{"compound": "VPtSe4 (vanadium platinum selenide)", "space_group": "P2/m, monoclinic", "system": "pressurized to 1 GPa", "method": "r2SCAN+rVV10", "volume per atom [Å3/atom]": 20.6}
{"compound": "MgY4ScOs2 intermetallic", "space_group": "R-3m, rhombohedral", "method": "DFT-PBE", "volume per atom [Å3/atom]": 22.4}
{"compound": "Ca2Cu3O5 (calcium copper oxide)", "space_group": "Immm, orthorhombic", "method": "CHGNet 0.3.0 (machine-learned potential)", "volume per atom [Å3/atom]": 11.6}
{"compound": "Ag2S (silver sulfide)", "space_group": "Cmcm, orthorhombic", "system": "+1.2% isotropic strain within the (100) plane", "method": "DFT-PBEsol", "longest center-to-vertex distance in the Ag coordination polyhedron [angstrom]": 2.630, "strain perpendicular to the (100) plane [%]": -0.871}
{"compound": "Nb3MoCo8 intermetallic", "space_group": "P-4m2, tetragonal", "system": "pressurized to 12 GPa", "method": "DFT-r2SCAN", "remark": "doubtful: a missing or small moment may come from starting with too little spin, or none", "DOS within ~0.4 eV of EF [states/eV per atom]": 1.425}
{"compound": "HfZrO4", "space_group": "P-4m2", "system": "+0.8% uniaxial strain along [110]", "method": "DFT-PBE", "lowest optical phonon frequency at Γ (imaginary shown as negative) [cm⁻¹]": 40.28, "relative permittivity εr (electronic contribution, averaged over directions)": 5.261, "isotropically averaged refractive index n(λ → ∞)": 2.294}
{"compound": "Sr4Ni9O17 (strontium nickel oxide)", "space_group": "C2, monoclinic", "method": "PBE+U", "volume per atom [Å3/atom]": 12.7}
{"compound": "WCu intermetallic", "space_group": "P4/nmm, tetragonal", "method": "DFT-PBE", "DOS within ~0.2 eV of EF [states/eV per atom]": 0.559, "avg. Fermi velocity vF [10⁵ m/s]": 4.089}